Relaxed structures from a DFT study of these cases, among others:
- the reaction HF(g) → HF(surface, split or whole) on α-quartz SiO2(0001) with 9.7 geminal silanols per nm², after adsorbing 0.7 HF per nm²
- the removal of one surface atom as H2O(g) on α-quartz SiO2(0001) with 9.7 geminal silanols per nm², after adsorbing 0.7 HF per nm²
- the reaction HF(g) → HF(surface, split or whole) on α-quartz SiO2(0001) with 9.7 geminal silanols per nm², after adsorbing 1.4 HF per nm²
- the removal of one surface atom as H2O(g) on α-quartz SiO2(0001) with 9.7 geminal silanols per nm², after adsorbing 1.4 HF per nm²
- the reaction HF(g) → HF(surface, split or whole) on α-quartz SiO2(0001) with 9.7 geminal silanols per nm², after adsorbing 2.8 HF per nm²
- the removal of one surface atom as SiF4(g) on α-quartz SiO2(0001) with 9.7 geminal silanols per nm², after adsorbing 2.8 HF per nm²
- the removal of one surface atom as H2O(g) on α-quartz SiO2(0001) with 9.7 geminal silanols per nm², after adsorbing 2.8 HF per nm²
- the reaction HF(g) → HF(surface, split or whole) on α-quartz SiO2(0001) with 9.7 geminal silanols per nm², after adsorbing 4.2 HF per nm²

They can include metastable forms and reference structures, such as a clean host or a free molecule. Learned potentials proposed many of the starting structures, and made any amorphous part.

The surface at one coverage (FH29O84Si35), relaxed in r2SCAN+rVV10 with the first 56 atoms held:
149
Lattice="12.8783 0 0 -6.4392 11.153 0 0 0 29" pbc="T T F"
O 4.898 0.035 2
H 0.004 0.703 2.009
O 0.299 1.628 2
H 8.283 2.296 2.009
O 8.578 3.221 2
H 3.683 3.89 2.009
O 3.978 4.815 2
H -0.916 5.483 2.009
O -0.621 6.408 2
H 7.363 7.076 2.009
O 7.658 8.001 2
H 2.764 8.669 2.009
O 3.058 9.595 2
H -1.836 10.263 2.009
H 6.634 0.006 2.192
H 2.035 1.599 2.192
H 10.314 3.192 2.192
H 5.714 4.786 2.192
H 1.115 6.379 2.192
H -3.484 7.972 2.192
H 4.794 9.565 2.192
O 7.541 0.274 2.441
O 2.942 1.867 2.441
O -1.658 3.46 2.441
O 6.621 5.053 2.441
O 2.022 6.647 2.441
O -2.578 8.24 2.441
O 5.701 9.833 2.441
Si 4.106 0.968 3.098
Si -0.493 2.562 3.098
Si 7.786 4.155 3.098
Si 3.187 5.748 3.098
Si -1.413 7.341 3.098
Si 6.866 8.935 3.098
Si 2.267 10.528 3.098
O 9.677 0.513 3.697
O 5.077 2.107 3.697
O 0.478 3.7 3.697
O 8.757 5.293 3.697
O 4.157 6.887 3.697
O -0.442 8.48 3.697
O -5.042 10.073 3.697
O -0.869 1.538 4.291
O 7.41 3.131 4.291
O 2.81 4.724 4.291
O -1.789 6.317 4.291
O 6.49 7.911 4.291
O 1.891 9.504 4.291
O -2.709 11.097 4.291
Si 10.744 0.739 4.89
Si 6.144 2.333 4.89
Si 1.545 3.926 4.89
Si -3.054 5.519 4.89
Si 5.225 7.113 4.89
Si 0.625 8.706 4.89
Si -3.974 10.299 4.89
O 6.617 0.906 5.468
O 2.009 2.503 5.486
O 10.305 4.105 5.494
O 5.695 5.691 5.48
O 1.107 7.291 5.491
O -3.498 8.879 5.48
O 4.787 10.476 5.487
O 10.061 1.576 6.088
O 5.467 3.168 6.097
O 0.874 4.761 6.098
O 9.139 6.359 6.091
O 4.557 7.951 6.102
O -0.081 9.531 6.081
O -4.652 11.13 6.098
Si 1.737 1.472 6.701
Si 10.024 3.066 6.699
Si 5.432 4.664 6.7
Si 0.836 6.256 6.702
Si -3.769 7.854 6.699
Si 4.515 9.447 6.704
Si -0.13 11.028 6.671
O 4.849 0.101 7.317
O 0.28 1.666 7.372
O 8.567 3.273 7.36
O 3.988 4.884 7.388
O -0.619 6.458 7.371
O 7.668 8.09 7.388
O 3.053 9.666 7.359
O 7.43 0.092 7.809
O 2.868 1.72 7.83
O -1.721 3.284 7.835
O 6.58 4.906 7.812
O 1.973 6.489 7.827
O -2.62 8.085 7.812
O 5.647 9.689 7.836
Si 4.177 1.025 8.461
Si -0.429 2.585 8.496
Si 7.87 4.212 8.478
Si 3.265 5.806 8.506
Si -1.323 7.404 8.479
Si 6.95 9.013 8.509
Si 2.308 10.592 8.454
O 9.755 0.613 8.918
O 5.26 2.111 8.961
O 0.634 3.662 9.036
O 8.955 5.291 8.982
O 4.311 6.908 9.048
O -0.253 8.499 8.979
O -4.883 10.114 9.053
O 3.768 0.172 9.766
O -0.905 1.715 9.785
O 7.421 3.364 9.779
O 2.809 4.939 9.789
O -1.769 6.57 9.79
O 6.495 8.152 9.795
O 1.906 9.76 9.778
Si 10.634 0.944 10.223
Si 6.171 2.456 10.257
Si 1.57 4.039 10.307
Si -3.015 5.661 10.274
Si 5.301 7.187 10.304
Si 0.666 8.846 10.272
Si -3.902 10.429 10.313
O 6.137 5.912 10.863
F 4.647 10.749 10.91
O 6.92 1.207 10.964
O 2.325 2.8 11.021
O -2.268 4.418 10.993
O 1.404 7.593 10.974
O -3.162 9.137 10.952
H 5.707 5.079 11.144
H -3.588 8.275 11.137
H 6.515 0.338 11.163
H 10.173 3.57 11.206
H 7.969 6.343 11.224
H 0.994 6.73 11.177
H 8.814 1.635 11.29
O 9.77 1.839 11.266
H 1.938 1.93 11.251
H 4.299 3.165 11.277
O 5.257 3.343 11.282
H -0.299 4.765 11.301
O 0.657 4.95 11.313
O 8.924 6.543 11.28
H -1.208 9.533 11.28
O -0.256 9.74 11.288
O 1.744 0.177 11.41
H 3.503 7.961 11.393
O 4.464 7.897 11.502
H -5.364 10.839 11.944
H 5.69 9.333 12.318
O 6.481 9.715 12.729
H 6.754 9.092 13.407

The surface at one coverage (F2H30O84Si35), relaxed in r2SCAN+rVV10 with the first 56 atoms held:
151
Lattice="12.8783 0 0 -6.4392 11.153 0 0 0 29" pbc="T T F"
O 4.898 0.035 2
H 0.004 0.703 2.009
O 0.299 1.628 2
H 8.283 2.296 2.009
O 8.578 3.221 2
H 3.683 3.89 2.009
O 3.978 4.815 2
H -0.916 5.483 2.009
O -0.621 6.408 2
H 7.363 7.076 2.009
O 7.658 8.001 2
H 2.764 8.669 2.009
O 3.058 9.595 2
H -1.836 10.263 2.009
H 6.634 0.006 2.192
H 2.035 1.599 2.192
H 10.314 3.192 2.192
H 5.714 4.786 2.192
H 1.115 6.379 2.192
H -3.484 7.972 2.192
H 4.794 9.565 2.192
O 7.541 0.274 2.441
O 2.942 1.867 2.441
O -1.658 3.46 2.441
O 6.621 5.053 2.441
O 2.022 6.647 2.441
O -2.578 8.24 2.441
O 5.701 9.833 2.441
Si 4.106 0.968 3.098
Si -0.493 2.562 3.098
Si 7.786 4.155 3.098
Si 3.187 5.748 3.098
Si -1.413 7.341 3.098
Si 6.866 8.935 3.098
Si 2.267 10.528 3.098
O 9.677 0.513 3.697
O 5.077 2.107 3.697
O 0.478 3.7 3.697
O 8.757 5.293 3.697
O 4.157 6.887 3.697
O -0.442 8.48 3.697
O -5.042 10.073 3.697
O -0.869 1.538 4.291
O 7.41 3.131 4.291
O 2.81 4.724 4.291
O -1.789 6.317 4.291
O 6.49 7.911 4.291
O 1.891 9.504 4.291
O -2.709 11.097 4.291
Si 10.744 0.739 4.89
Si 6.144 2.333 4.89
Si 1.545 3.926 4.89
Si -3.054 5.519 4.89
Si 5.225 7.113 4.89
Si 0.625 8.706 4.89
Si -3.974 10.299 4.89
O 6.616 0.906 5.47
O 2.02 2.51 5.497
O 10.307 4.107 5.495
O 5.706 5.697 5.49
O 1.11 7.294 5.497
O -3.488 8.884 5.487
O 4.785 10.47 5.474
O 10.061 1.576 6.089
O 5.473 3.168 6.101
O 0.868 4.767 6.096
O 9.144 6.364 6.096
O 4.526 7.941 6.087
O -0.083 9.53 6.082
O -4.656 11.132 6.093
Si 1.732 1.47 6.7
Si 10.024 3.067 6.701
Si 5.437 4.665 6.704
Si 0.836 6.26 6.71
Si -3.768 7.86 6.707
Si 4.467 9.439 6.676
Si -0.144 11.026 6.669
O 4.826 0.096 7.296
O 0.264 1.665 7.345
O 2.994 9.676 7.295
O 8.57 3.287 7.363
O 3.988 4.88 7.382
O -0.61 6.485 7.393
O 7.66 8.115 7.376
O 7.394 0.095 7.83
O -1.723 3.281 7.839
O 6.576 4.9 7.827
O 1.978 6.481 7.835
O -2.63 8.086 7.836
O 5.57 9.658 7.833
O 2.848 1.699 7.852
Si 2.285 10.58 8.433
Si 4.154 0.982 8.468
Si -0.434 2.566 8.489
Si 7.863 4.201 8.497
Si 3.27 5.794 8.509
Si -1.331 7.409 8.512
Si 6.897 9.017 8.483
O 9.745 0.591 8.896
O 5.231 2.045 9.017
O 0.645 3.625 9.035
O 8.931 5.281 9.038
O -5.014 10.208 8.991
O 4.319 6.888 9.058
O -0.288 8.511 9.056
O 3.727 0.066 9.733
O 1.929 9.716 9.745
O -0.898 1.665 9.76
O 7.414 3.31 9.767
O 2.82 4.907 9.783
O -1.781 6.546 9.801
O 6.498 8.15 9.782
Si 10.642 0.89 10.196
Si -4.023 10.444 10.244
Si 6.176 2.408 10.283
Si 1.586 4.003 10.3
Si -2.966 5.566 10.299
Si 5.325 7.165 10.304
Si 0.709 8.814 10.307
F -3.56 9.026 10.778
O -2.119 4.295 10.86
O 6.169 5.892 10.851
O 1.443 7.518 10.939
F 4.662 10.682 10.853
O 6.939 1.171 10.995
O 2.349 2.764 11.012
H 5.739 5.064 11.141
H 1.024 6.656 11.123
H 6.555 0.3 11.231
H 10.31 3.483 11.165
H -0.295 4.706 11.245
H 8.842 1.586 11.301
O 9.802 1.767 11.274
H 1.941 1.918 11.28
H 4.32 3.145 11.298
O 5.279 3.311 11.311
O 0.662 4.894 11.314
O 1.725 0.13 11.436
H 8.086 6.263 11.352
H 3.531 7.921 11.4
O -0.074 9.714 11.414
O 9.047 6.241 11.498
O 4.491 7.861 11.515
H -0.76 9.234 11.936
H -5.409 10.792 11.954
H -2.598 7.768 12.269
H 5.671 9.382 12.303
O -1.848 8.157 12.744
O 6.428 9.778 12.764
H -1.513 7.46 13.314
H 6.826 9.063 13.267

The surface at one coverage (F4H32O84Si35), relaxed in r2SCAN+rVV10 with the first 56 atoms held:
155
Lattice="12.8783 0 0 -6.4392 11.153 0 0 0 29" pbc="T T F"
O 4.898 0.035 2
H 0.004 0.703 2.009
O 0.299 1.628 2
H 8.283 2.296 2.009
O 8.578 3.221 2
H 3.683 3.89 2.009
O 3.978 4.815 2
H -0.916 5.483 2.009
O -0.621 6.408 2
H 7.363 7.076 2.009
O 7.658 8.001 2
H 2.764 8.669 2.009
O 3.058 9.595 2
H -1.836 10.263 2.009
H 6.634 0.006 2.192
H 2.035 1.599 2.192
H 10.314 3.192 2.192
H 5.714 4.786 2.192
H 1.115 6.379 2.192
H -3.484 7.972 2.192
H 4.794 9.565 2.192
O 7.541 0.274 2.441
O 2.942 1.867 2.441
O -1.658 3.46 2.441
O 6.621 5.053 2.441
O 2.022 6.647 2.441
O -2.578 8.24 2.441
O 5.701 9.833 2.441
Si 4.106 0.968 3.098
Si -0.493 2.562 3.098
Si 7.786 4.155 3.098
Si 3.187 5.748 3.098
Si -1.413 7.341 3.098
Si 6.866 8.935 3.098
Si 2.267 10.528 3.098
O 9.677 0.513 3.697
O 5.077 2.107 3.697
O 0.478 3.7 3.697
O 8.757 5.293 3.697
O 4.157 6.887 3.697
O -0.442 8.48 3.697
O -5.042 10.073 3.697
O -0.869 1.538 4.291
O 7.41 3.131 4.291
O 2.81 4.724 4.291
O -1.789 6.317 4.291
O 6.49 7.911 4.291
O 1.891 9.504 4.291
O -2.709 11.097 4.291
Si 10.744 0.739 4.89
Si 6.144 2.333 4.89
Si 1.545 3.926 4.89
Si -3.054 5.519 4.89
Si 5.225 7.113 4.89
Si 0.625 8.706 4.89
Si -3.974 10.299 4.89
O 6.659 0.917 5.459
O 2.015 2.51 5.501
O 10.322 4.114 5.503
O 5.688 5.691 5.491
O 1.104 7.29 5.486
O -3.497 8.871 5.461
O 4.787 10.486 5.515
O 10.041 1.581 6.077
O 5.468 3.166 6.104
O 0.849 4.76 6.084
O 9.117 6.351 6.083
O 4.551 7.954 6.094
O -0.076 9.544 6.078
O -4.638 11.13 6.106
Si 1.731 1.472 6.71
Si 10.017 3.067 6.697
Si 5.404 4.665 6.708
Si 0.795 6.252 6.685
Si -3.812 7.851 6.672
Si 4.499 9.44 6.715
Si -0.107 11.044 6.661
O 4.872 0.18 7.27
O 8.557 3.322 7.34
O -0.677 6.48 7.312
O 7.613 8.103 7.32
O 3.023 9.643 7.347
O 0.264 1.652 7.356
O 3.95 4.886 7.376
O 7.431 0.087 7.829
O 6.536 4.905 7.843
O 1.902 6.47 7.838
O -2.699 8.077 7.818
O 2.848 1.714 7.861
O -1.752 3.239 7.86
O 5.602 9.655 7.882
Si -1.388 7.393 8.44
Si 4.173 1.02 8.459
Si -0.455 2.533 8.511
Si 7.849 4.225 8.478
Si 3.198 5.78 8.503
Si 6.921 8.958 8.508
Si 2.293 10.543 8.472
O -0.357 8.533 8.927
O 9.759 0.508 8.996
O 0.593 3.63 9.035
O 8.891 5.324 9.034
O 4.213 6.925 9.022
O 5.209 2.112 9.056
O -4.925 10.042 9.098
O 3.803 0.032 9.671
O -1.779 6.532 9.745
O 6.495 7.986 9.729
O -0.89 1.616 9.775
O 7.434 3.325 9.754
O 2.75 4.905 9.776
O 1.85 9.657 9.756
Si 0.532 8.867 10.223
Si 10.678 0.82 10.285
Si 6.255 2.359 10.258
Si 1.507 4.014 10.317
Si -2.949 5.557 10.253
Si 5.21 7.178 10.265
Si -3.895 10.397 10.309
O -2.181 4.276 10.843
F 5.727 5.8 10.841
O 7.027 1.082 10.869
F 1.037 7.552 10.925
O 2.131 2.699 11.037
O -3.227 9.123 11.047
O 4.64 10.596 11.033
H 6.572 0.253 11.133
H 10.261 3.429 11.092
H 1.822 1.169 11.226
H 8.893 1.605 11.338
O 9.841 1.818 11.284
H -0.335 4.726 11.332
H -1.289 9.553 11.32
O -0.333 9.753 11.277
O 1.779 0.183 11.392
F 5.467 3.067 11.434
O 0.624 4.867 11.376
F 9.107 6.245 11.416
H 4.292 8.857 11.367
O 4.471 7.906 11.503
H -3.783 8.705 11.758
H 5.228 10.657 11.833
H 2.609 2.964 11.907
H 1.814 6.063 12.492
H 3.186 6.762 12.547
H -5.762 10.937 12.515
H 7.611 7.394 12.682
O 7.978 8.249 12.923
H 4.221 3.445 12.982
O 2.63 6.119 13.01
O 6.352 10.558 13.026
H 7.229 8.851 13.069
O 3.28 3.518 13.169
H 3.099 4.493 13.182
H 6.269 11.07 13.835

The surface at one coverage (F6H34O84Si35), relaxed in r2SCAN+rVV10 with the first 56 atoms held:
159
Lattice="12.8783 0 0 -6.4392 11.153 0 0 0 29" pbc="T T F"
O 4.898 0.035 2
H 0.004 0.703 2.009
O 0.299 1.628 2
H 8.283 2.296 2.009
O 8.578 3.221 2
H 3.683 3.89 2.009
O 3.978 4.815 2
H -0.916 5.483 2.009
O -0.621 6.408 2
H 7.363 7.076 2.009
O 7.658 8.001 2
H 2.764 8.669 2.009
O 3.058 9.595 2
H -1.836 10.263 2.009
H 6.634 0.006 2.192
H 2.035 1.599 2.192
H 10.314 3.192 2.192
H 5.714 4.786 2.192
H 1.115 6.379 2.192
H -3.484 7.972 2.192
H 4.794 9.565 2.192
O 7.541 0.274 2.441
O 2.942 1.867 2.441
O -1.658 3.46 2.441
O 6.621 5.053 2.441
O 2.022 6.647 2.441
O -2.578 8.24 2.441
O 5.701 9.833 2.441
Si 4.106 0.968 3.098
Si -0.493 2.562 3.098
Si 7.786 4.155 3.098
Si 3.187 5.748 3.098
Si -1.413 7.341 3.098
Si 6.866 8.935 3.098
Si 2.267 10.528 3.098
O 9.677 0.513 3.697
O 5.077 2.107 3.697
O 0.478 3.7 3.697
O 8.757 5.293 3.697
O 4.157 6.887 3.697
O -0.442 8.48 3.697
O -5.042 10.073 3.697
O -0.869 1.538 4.291
O 7.41 3.131 4.291
O 2.81 4.724 4.291
O -1.789 6.317 4.291
O 6.49 7.911 4.291
O 1.891 9.504 4.291
O -2.709 11.097 4.291
Si 10.744 0.739 4.89
Si 6.144 2.333 4.89
Si 1.545 3.926 4.89
Si -3.054 5.519 4.89
Si 5.225 7.113 4.89
Si 0.625 8.706 4.89
Si -3.974 10.299 4.89
O 6.634 0.908 5.456
O 2.015 2.504 5.488
O 10.331 4.133 5.55
O 5.721 5.702 5.486
O 1.126 7.289 5.471
O -3.474 8.887 5.481
O 4.796 10.491 5.518
O 10.058 1.598 6.075
O 5.454 3.179 6.089
O 0.856 4.754 6.09
O 9.108 6.359 6.07
O 4.541 7.965 6.094
O -0.117 9.52 6.061
O -4.673 11.128 6.093
Si -0.175 11.021 6.636
Si 1.697 1.472 6.689
Si 10.032 3.066 6.738
Si 5.415 4.676 6.696
Si 0.797 6.255 6.665
Si -3.803 7.848 6.671
Si 4.486 9.457 6.726
O 4.777 0.147 7.195
O 0.245 1.701 7.347
O 3.965 4.969 7.342
O -0.683 6.489 7.262
O 7.614 8.104 7.295
O 8.561 3.322 7.358
O 3.024 9.722 7.364
O 7.313 0.039 7.832
O 1.881 6.476 7.838
O 2.79 1.699 7.861
O -1.754 3.236 7.931
O 6.522 4.886 7.856
O -2.713 8.037 7.851
O 5.604 9.642 7.892
Si 4.138 1.008 8.401
Si -1.381 7.35 8.433
Si 7.829 4.196 8.497
Si 3.205 5.829 8.482
Si 6.924 8.935 8.491
Si 2.245 10.626 8.47
Si -0.449 2.522 8.558
O 9.607 0.703 8.902
O 5.177 2.135 8.907
O -0.375 8.496 8.954
O 0.574 3.642 9.142
O 8.83 5.331 9.058
O 4.138 7.011 9.062
O -4.91 9.99 9.124
O 3.824 0.048 9.659
O 2.823 4.877 9.723
O -1.736 6.393 9.69
O 6.507 7.937 9.7
H 9.54 1.021 9.826
O -0.756 1.528 9.787
O 7.386 3.281 9.759
O 1.829 9.719 9.757
Si 6.117 2.391 10.194
Si 0.632 8.744 10.187
Si 1.672 3.917 10.293
Si -3.005 5.582 10.263
Si 5.108 7.402 10.286
Si -3.823 10.333 10.274
F 1.321 7.36 10.566
F 6.713 1.018 10.714
F 10.375 4.191 10.821
O 2.481 2.667 10.905
O -3.166 8.974 10.904
F 5.413 6.103 11.137
H 2.12 1.796 11.181
O 4.512 8.56 11.238
H -2.23 9.071 11.167
Si 11.638 1.197 11.287
H 4.327 3.013 11.349
O 1.914 0.097 11.419
O 10.043 1.297 11.403
O 5.297 3.1 11.387
H -3.698 7.314 11.437
F 0.924 4.683 11.469
O 9.182 6.339 11.514
O -0.256 9.212 11.456
H 5.259 10.065 11.524
O 5.755 10.89 11.732
H -5.447 10.997 11.663
H 3.77 8.414 11.882
H 9.514 1.735 12.129
H 0.154 9.873 12.106
F -0.499 2.203 12.26
H 6.516 4.438 12.343
H 7.846 5.246 12.405
H 0.621 6.189 12.692
O 7.344 4.534 12.835
H -0.038 7.564 12.802
H 7.643 0.416 13.046
H 8.039 3.107 13.029
O 8.455 2.209 13.214
H 1.95 7.8 13.212
O 2.738 8.418 13.178
O 0.957 10.643 13.208
O 0.547 6.956 13.277
H 1.779 10.13 13.266
H 3.243 8.234 13.976
H 8.794 2.275 14.111

The surface at one coverage (F8H36O84Si35), relaxed in r2SCAN+rVV10 with the first 56 atoms held:
163
Lattice="12.8783 0 0 -6.4392 11.153 0 0 0 29" pbc="T T F"
O 4.898 0.035 2
H 0.004 0.703 2.009
O 0.299 1.628 2
H 8.283 2.296 2.009
O 8.578 3.221 2
H 3.683 3.89 2.009
O 3.978 4.815 2
H -0.916 5.483 2.009
O -0.621 6.408 2
H 7.363 7.076 2.009
O 7.658 8.001 2
H 2.764 8.669 2.009
O 3.058 9.595 2
H -1.836 10.263 2.009
H 6.634 0.006 2.192
H 2.035 1.599 2.192
H 10.314 3.192 2.192
H 5.714 4.786 2.192
H 1.115 6.379 2.192
H -3.484 7.972 2.192
H 4.794 9.565 2.192
O 7.541 0.274 2.441
O 2.942 1.867 2.441
O -1.658 3.46 2.441
O 6.621 5.053 2.441
O 2.022 6.647 2.441
O -2.578 8.24 2.441
O 5.701 9.833 2.441
Si 4.106 0.968 3.098
Si -0.493 2.562 3.098
Si 7.786 4.155 3.098
Si 3.187 5.748 3.098
Si -1.413 7.341 3.098
Si 6.866 8.935 3.098
Si 2.267 10.528 3.098
O 9.677 0.513 3.697
O 5.077 2.107 3.697
O 0.478 3.7 3.697
O 8.757 5.293 3.697
O 4.157 6.887 3.697
O -0.442 8.48 3.697
O -5.042 10.073 3.697
O -0.869 1.538 4.291
O 7.41 3.131 4.291
O 2.81 4.724 4.291
O -1.789 6.317 4.291
O 6.49 7.911 4.291
O 1.891 9.504 4.291
O -2.709 11.097 4.291
Si 10.744 0.739 4.89
Si 6.144 2.333 4.89
Si 1.545 3.926 4.89
Si -3.054 5.519 4.89
Si 5.225 7.113 4.89
Si 0.625 8.706 4.89
Si -3.974 10.299 4.89
O 6.639 0.918 5.488
O 2.038 2.506 5.469
O 10.285 4.104 5.518
O 5.721 5.709 5.508
O 1.137 7.303 5.493
O -3.486 8.883 5.483
O 4.813 10.483 5.48
O 10.023 1.562 6.079
O 5.467 3.179 6.092
O 0.882 4.776 6.103
O 9.125 6.355 6.085
O 4.521 7.958 6.08
O -0.087 9.538 6.08
O -4.681 11.121 6.078
Si 1.678 1.465 6.65
Si 9.954 3.047 6.697
Si 5.426 4.67 6.712
Si 0.85 6.275 6.708
Si -3.823 7.852 6.682
Si 4.489 9.454 6.684
Si -0.16 11.034 6.672
O 4.795 0.15 7.245
O 0.181 1.705 7.193
O 8.492 3.257 7.346
O -0.61 6.549 7.344
O 7.596 8.1 7.308
O 3.014 9.757 7.282
O 3.971 4.912 7.362
O -2.709 8.051 7.841
O 7.339 0.057 7.885
O 2.729 1.662 7.86
O -1.838 3.213 7.884
O 6.537 4.87 7.878
O 1.961 6.499 7.866
O 5.566 9.651 7.865
Si 4.066 0.974 8.431
Si -0.51 2.48 8.424
Si 7.801 4.115 8.533
Si 3.236 5.754 8.537
Si -1.393 7.394 8.479
Si 6.848 8.897 8.516
Si 2.256 10.556 8.457
O 5.051 2.127 8.98
O 0.484 3.581 9.024
O 9.604 0.579 9.088
O 8.9 5.131 9.139
O -0.439 8.559 9.071
O -5.02 10.043 9.077
O 4.263 6.795 9.205
O 12.02 1.43 9.605
O 2.705 4.743 9.677
O -1.746 6.408 9.708
O 6.427 7.93 9.695
O 1.909 9.537 9.67
O -2.708 11.138 9.661
O 7.312 3.163 9.751
Si 10.705 0.773 10.25
Si -3.892 10.19 10.219
Si 5.957 2.467 10.268
Si 1.468 3.91 10.26
Si -2.901 5.456 10.281
Si 0.612 8.796 10.259
Si 5.336 6.906 10.454
F 6.506 5.789 10.685
O -3.261 8.805 10.724
F 1.103 7.397 10.841
F 4.642 10.495 10.825
O -2.17 4.136 10.892
F 6.393 1.093 10.95
O 1.973 2.537 10.961
H -1.231 4.289 11.133
H 2.861 2.551 11.342
H 0.632 5.688 11.343
H 10.179 2.566 11.417
O 5.11 3.225 11.401
H 4.912 4.181 11.364
O 0.567 4.725 11.357
F 4.374 5.821 11.446
H -0.325 10.448 11.421
O 10.187 1.593 11.536
F 9.234 6.153 11.487
F -4.546 10.917 11.471
F 5.019 8.005 11.612
H -3.522 8.52 11.624
O 0.02 9.556 11.556
H 3.213 9.663 12.134
H 0.541 1.452 12.297
H 5.97 9.405 12.415
H 1.745 9.699 12.614
H 11.922 1.49 12.694
H 7.047 5.772 12.652
H 3.481 6.489 12.819
O 2.638 9.43 12.873
O -0.086 1.181 12.983
H 6.346 10.682 13.222
H 2.876 7.839 13.314
O -4.164 8.429 13.294
H -4.963 9.015 13.313
O 6.337 9.687 13.266
H 7.925 6.769 13.429
O 7.192 6.133 13.537
O 3.22 6.963 13.631
H -3.555 8.78 13.949
H 6.071 6.95 14.176
H 4.386 7.299 14.186
H 5.616 8.48 14.242
O 5.379 7.582 14.594
